1. hexagonal Ir₃Zn (11-20) [P-6m2, no. 187], 6.8 Å thick film: GGA-PBEsol E_surf 2.8 J m-2
2. monoclinic Ca₂Sr₅ (001) [C2/c, no. 15], 15.9 Å thick film: r²SCAN (remark: doubtful: it includes the strain energy of another functional's geometry) E_surf 0.5 J m-2
3. rhombohedral Co₃Fe₂Ni₂ (11-20) [R3m, no. 160], 3.7 Å thick film: optPBE-vdW (remark: doubtful: it includes the strain energy of another functional's geometry) E_surf 2.4 J m-2
4. monoclinic Cs₂SnTe₄Zn₂ (010) [C2/m, no. 12], 4.5 Å thick film: r2SCAN+SOC (remark: doubtful: it includes the strain energy of another functional's geometry) E_surf 0.2 J m-2
5. CoAs2O6 [P-31m], (11-20) surface, 7.2 Å film: PBEsol+SOC (remark: not the ground state; doubtful: it includes the strain energy of another functional's geometry) E_surf 1.2 J m-2
6. tetragonal Ni₂P₂Sr (100) [I4/mmm, no. 139], 3.9 Å thick film: MACE-MPA-0 (machine-learned potential) E_surf 0.8 J m-2
7. TaVWSi6 [Fmm2], (010) surface, 15.8 Å film: PET-MAD-S 1.6 (machine-learned potential) E_surf 2.0 J m-2
8. VAlF5 [Immm], (001) surface, 11.3 Å film: r²SCAN E_surf 1.1 J m-2
9. cubic Li₂NaSb (110) [Fm-3m, no. 225], 21.5 Å thick film: r²SCAN E_surf 0.5 J m-2
10. orthorhombic Hf₂IrSi₂ (100) [Immm, no. 71], 3.8 Å thick film: r²SCAN E_surf 2.6 J m-2
11. orthorhombic Ge₂NiPr (001) [Cmcm, no. 63], 4.2 Å thick film: PET-OMat-S (machine-learned potential) E_surf 1.1 J m-2
12. tetragonal CuTa₅W₄ (110) [P4/mmm, no. 123], 9.1 Å thick film: SOGGA (remark: doubtful: it includes the strain energy of another functional's geometry) E_surf 3.1 J m-2
13. monoclinic FO₃PSr (001) [P2₁/c, no. 14], 6.9 Å thick film: r²SCAN E_surf 0.4 J m-2
14. trigonal ordered In₀.₅Ga₀.₅P₀.₇₅As₀.₂₅ (11-20) [P3m1, no. 156], 8.0 Å thick film: HSE E_surf 0.5 J m-2
15. trigonal BInP₂ (11-20) [P3m1, no. 156], 5.4 Å thick film: GGA-PBEsol E_surf 0.2 J m-2
16. Ir2Si [Pnma], (100) surface, 7.9 Å film: r²SCAN E_surf 2.5 J m-2